Simulation summary

Formula	Case	Functional	Remark	Nuclear quadrupole coupling constant C_Q of ¹⁷O [MHz]
low-density a-InGaZnO4 model with ρ = 5.53 g·cm⁻³	O atom (bonded to 2 In, 1 Ga and 1 Zn; 3.57 Å from the defect) at an O vacancy (charge 0; the missing O was bonded to 2 In and 2 Ga; nearest metals Ga at 1.7 Å, In at 1.8 Å, In at 2.4 Å, Ga at 2.5 Å and In at 3.3 Å)	HSE06 on r²SCAN geometries	such values missed their lab check; a learned potential made the glass	3.89